{"compound": "orthorhombic AlCsSe2", "space_group": "Ama2, no. 40", "method": "HSE06 hybrid DFT", "calculated largest Eg near the Fermi energy [eV]": 3.706, "calculated electronic gap between occupied and empty levels [eV]": 3.706}
{"compound": "hexagonal BFe6Si2", "space_group": "P-62m, no. 189", "method": "DFT (PBEsol)", "formation energy from the elements [eV per atom]": -0.41}
{"compound": "orthorhombic BrGaS", "space_group": "Pmn2_1, no. 31", "system": "Pb_{Ga}, 1 in 8", "method": "r2SCAN meta-GGA", "net magnetic moment of the simulation cell (spin only) [μB]": 1, "maximum local spin moment [μB]": 0.267}
{"compound": "WP2", "space_group": "Cmc21", "system": "Bi substituting for W, 1 in 12", "method": "r2SCAN+SOC", "remark": "doubtful: it includes the strain energy of another functional's geometry", "ΔE_sub [eV]": 5.60}
{"compound": "monoclinic Cd2Mg3Se8Zn3", "space_group": "Pm, no. 6", "system": "Ga_{Zn} (site 2 of 3), 1 in 6", "method": "PET-OMat-S (machine-learned potential)", "ΔE_sub [eV]": 0.81}
{"compound": "monoclinic CsGa12H12K11", "space_group": "C2/m, no. 12", "system": "middle pair", "method": "r2SCAN meta-GGA", "pair interaction energy (negative = attractive) [eV]": -0.018}
{"compound": "rhombohedral Cl6Cu2Te", "space_group": "R-3, no. 148", "system": "free-standing 2D crystal, 2 layers", "method": "DFT-LDA", "VBM depth below vacuum [eV]": 6.25}
{"compound": "HgZn2S3", "space_group": "Fdd2", "system": "(010) surface, 11.7 Å film", "method": "MACE-MPA-0+D3(BJ) (machine-learned potential)", "surface energy σ [J/m^2]": 0.51}
{"compound": "cubic InMnRh2", "space_group": "Fm-3m, no. 225", "method": "r2SCAN meta-GGA", "remark": "not the ground state", "unit-cell parameter a [Å]": 6.250}
{"compound": "orthorhombic Al2As3B", "space_group": "Imm2, no. 44", "system": "(010) facet, 5.7 Å film", "method": "LAK", "VBM depth below vacuum [eV]": 4.75}
{"compound": "monoclinic Mg4Pd2Sn5", "space_group": "P2/m, no. 10", "system": "Va_{Sn}× (site 2 of 3), 33-atom cell, from the pure elements", "method": "HSE06 hybrid DFT", "remark": "doubtful: it includes the strain energy of another functional's geometry", "energy of formation [eV]": 0.56}
{"compound": "AgZn2BO4", "space_group": "I-42m", "method": "LAK", "remark": "doubtful: it includes the strain energy of another functional's geometry", "formation energy from the elements [eV per atom]": -1.74}